First-principles data

At the PBEsol on HSE06 geometries level, the Li_Ga-Ge_Ga complex in wurtzite gallium(III) nitride in No. 186 (charge +1, spin 1, about C1 symmetry, nucleus: Ga with 4 N at 1.92 to 1.95 Å, 3.88 Å from the atom with the most spin) shows a quadrupole coupling eQVzz/h of ⁶⁹Ga of 9.17 MHz and a net spin on the atom (in its Voronoi cell) of -0.002 electrons.